Simulation summary

orthorhombic Al4CuNi3 [#47], Ga_Al (next to 8 Ni), site fraction 1/16 by r²SCAN → lattice constant a 2.891 Å, lattice constant b 4.075 Å, lattice constant c 8.152 Å, mean distance from the doped site to its 8 nearest neighbours 2.504 Å, change in volume per atom 0.074 %
orthorhombic ordered CdSn2Se2.5S0.5 [#65] by SevenNet-l3i5 (machine-learned potential) (remark: doubtful: it includes the strain energy of another functional's geometry) → energy of formation -0.45 eV/atom
rhombohedral BeHgS2 [#160], neutral V_Hg, 28-atom cell, μi = μi(pure element) by PET-OMat-S (machine-learned potential) → defect formation energy 1.21 eV
tetragonal Fe5MnPd2Ti8 [#139] by SevenNet-0 (machine-learned potential) → shear modulus (Hill average) 36.92 GPa, Young's modulus (Hill average) 103.5 GPa, highest zone-centre vibration of the computed cell 291.9 cm⁻¹, energy of mixing from Ti4Mn3Pd and Ti4Fe3Pd in the P4/mmm structure -14.91 meV/atom, Poisson's ratio (Hill average) 0.401, longitudinal speed of sound in a polycrystal 5.637 km/s